Calculated properties

r2SCAN+rVV10 run on Hf adatom on freestanding h-BN (monolayer) with a four-atom pore, made by removing one N and its three neighbours, with all 6 rim atoms replaced by O, at the saddle point for penetration through the sheet finished: deformation energy of the sheet = 0.43 eV
r2SCAN+rVV10 run on one Cs atom on a free-standing 1H-WS2 sheet with a WS3 vacancy complex cut from the top side, three S neighbours of the missing W being absent, at the saddle point for penetration through the sheet finished: deformation energy of the sheet = 3.13 eV